Compound	Symmetry	System	Theory	Result
rhombohedral Al2 Co1 Ti2	R3m	-	SevenNet-0 (machine-learned potential)	Voigt–Reuss–Hill shear modulus 13.09 GPa; E_Hill 38.04 GPa; second-order elastic constant C11 151.7 GPa; second-order elastic constant C12 116.2 GPa; second-order elastic constant C13 119.3 GPa; second-order elastic constant C33 241.0 GPa
monoclinic Cs1 Cu2 Rb3 Sn2	Pm	biaxial ε_∥ = +0.5%, (010) plane	HSE06	mean density of states in a window of roughly ±0.2 eV centred on E_F 0.491 states/eV per atom